{"formula": "hexagonal FeInO₃", "sg": "P6₃/mmc", "xc": "r2SCAN+U", "nearest-neighbour bond length d(Fe–O) [Å]": 1.93, "nearest-neighbour bond length d(In–O) [Å]": 2.19}
{"formula": "LiTlMn2Br6", "sg": "C2/c", "xc": "r2SCAN+U+rVV10", "nearest-neighbour bond length d(Li–Br) [Å]": 2.48, "nearest-neighbour bond length d(Mn–Br) [Å]": 2.48, "nearest-neighbour bond length d(Tl–Br) [Å]": 3.23}
{"formula": "HfFe₄Pd", "sg": "F4̄3m", "xc": "r2SCAN", "dNN(Fe–Fe) [Å]": 2.43, "nearest-neighbour bond length d(Fe–Pd) [Å]": 2.86, "nearest-neighbour bond length d(Hf–Fe) [Å]": 2.86}
{"formula": "Zr₃GeSi", "sg": "Cmmm", "xc": "r2SCAN", "dNN(Si–Si) [Å]": 2.48, "dNN(Ge–Ge) [Å]": 2.58, "nearest-neighbour bond length d(Zr–Si) [Å]": 2.76, "nearest-neighbour bond length d(Zr–Ge) [Å]": 2.78}
{"formula": "ZnMn₃Nb₂O₉", "sg": "P3c1", "xc": "r2SCAN+U", "nearest-neighbour bond length d(Nb–O) [Å]": 1.89, "nearest-neighbour bond length d(Zn–O) [Å]": 1.98, "nearest-neighbour bond length d(Mn–O) [Å]": 2.09}
{"formula": "Mn₃Fe₂Nb(PO₄)₆", "sg": "P1", "xc": "r2SCAN+U", "nearest-neighbour bond length d(P–O) [Å]": 1.49, "nearest-neighbour bond length d(Mn–O) [Å]": 1.88, "nearest-neighbour bond length d(Nb–O) [Å]": 1.90, "nearest-neighbour bond length d(Fe–O) [Å]": 2.00}
{"formula": "Hf4IrPd3", "sg": "Pm", "xc": "r2SCAN", "nearest-neighbour bond length d(Hf–Ir) [Å]": 2.69, "nearest-neighbour bond length d(Hf–Pd) [Å]": 2.71}
{"formula": "C₁₈H₁₈CoN₄O₆", "sg": "P1̄", "xc": "r2SCAN+rVV10", "nearest-neighbour bond length d(H–O) [Å]": 0.97, "nearest-neighbour bond length d(N–H) [Å]": 1.02, "nearest-neighbour bond length d(H–C) [Å]": 1.08, "nearest-neighbour bond length d(C–O) [Å]": 1.26, "nearest-neighbour bond length d(N–C) [Å]": 1.32, "nearest-neighbour bond length d(Co–O) [Å]": 2.07}
{"formula": "K₃Sc₂TiTe₆", "sg": "C2/m", "xc": "r2SCAN+rVV10", "nearest-neighbour bond length d(Ti–Te) [Å]": 2.88, "nearest-neighbour bond length d(Sc–Te) [Å]": 2.94, "nearest-neighbour bond length d(K–Te) [Å]": 3.43}
{"formula": "SrTiAsO", "sg": "P6₃mc", "xc": "r2SCAN", "nearest-neighbour bond length d(Ti–O) [Å]": 1.80, "nearest-neighbour bond length d(Sr–O) [Å]": 2.55, "nearest-neighbour bond length d(Ti–As) [Å]": 2.56}
{"formula": "Zr₄PN₂S", "sg": "P6̄m2", "xc": "r2SCAN", "nearest-neighbour bond length d(Zr–N) [Å]": 2.30, "nearest-neighbour bond length d(Zr–P) [Å]": 2.66, "nearest-neighbour bond length d(Zr–S) [Å]": 2.67}
{"formula": "bismuth triselenide", "sg": "C2/m", "xc": "r2SCAN+rVV10", "nearest-neighbour bond length d(Bi–Se) [Å]": 2.73}
{"formula": "Ca₂Pd₃P", "sg": "R3̄m", "xc": "r2SCAN", "nearest-neighbour bond length d(Pd–P) [Å]": 2.59, "nearest-neighbour bond length d(Ca–Pd) [Å]": 2.98}
{"formula": "BaAgP", "sg": "P213", "xc": "r2SCAN+rVV10", "nearest-neighbour bond length d(Ag–P) [Å]": 2.51, "nearest-neighbour bond length d(Ba–P) [Å]": 3.20}
{"formula": "Y₂Mn₂Cu₁₅", "sg": "R3̄m", "xc": "r2SCAN", "dNN(Mn–Mn) [Å]": 2.43, "dNN(Cu–Cu) [Å]": 2.45, "nearest-neighbour bond length d(Y–Cu) [Å]": 3.00}
{"formula": "Pd₅AgGe₂", "sg": "Immm", "xc": "r2SCAN", "nearest-neighbour bond length d(Pd–Ge) [Å]": 2.45, "nearest-neighbour bond length d(Pd–Ag) [Å]": 2.86}
{"formula": "YPd₃Al₂", "sg": "P6/mmm", "xc": "r2SCAN", "nearest-neighbour bond length d(Pd–Al) [Å]": 2.53, "nearest-neighbour bond length d(Y–Al) [Å]": 3.20}
{"formula": "MgAgAu₄", "sg": "C2/m", "xc": "r2SCAN", "dNN(Au–Au) [Å]": 2.87, "nearest-neighbour bond length d(Ag–Au) [Å]": 2.89, "nearest-neighbour bond length d(Mg–Au) [Å]": 2.89}
{"formula": "Ta3W", "sg": "P2/m", "xc": "r2SCAN", "nearest-neighbour bond length d(Ta–W) [Å]": 2.80}
{"formula": "NbMo2O6", "sg": "P42nm", "xc": "r2SCAN+U", "nearest-neighbour bond length d(Nb–O) [Å]": 1.96, "nearest-neighbour bond length d(Mo–O) [Å]": 2.01}
{"formula": "GeSb₄Te₆S", "sg": "P3̄m1", "xc": "r2SCAN+rVV10", "nearest-neighbour bond length d(Sb–S) [Å]": 2.93, "nearest-neighbour bond length d(Ge–Te) [Å]": 2.96, "nearest-neighbour bond length d(Sb–Te) [Å]": 2.98}
{"formula": "TlIn₂IO₈", "sg": "Cmmm", "xc": "r2SCAN", "nearest-neighbour bond length d(I–O) [Å]": 1.88, "nearest-neighbour bond length d(Tl–O) [Å]": 2.05, "nearest-neighbour bond length d(In–O) [Å]": 2.13}
{"formula": "CuCoCrO₄", "sg": "P4₁22", "xc": "r2SCAN+U", "nearest-neighbour bond length d(Co–O) [Å]": 1.95, "nearest-neighbour bond length d(Cr–O) [Å]": 1.96, "nearest-neighbour bond length d(Cu–O) [Å]": 2.00}
{"formula": "Cs₃GaO₃", "sg": "C2/m", "xc": "r2SCAN", "nearest-neighbour bond length d(Ga–O) [Å]": 1.85, "nearest-neighbour bond length d(Cs–O) [Å]": 2.92}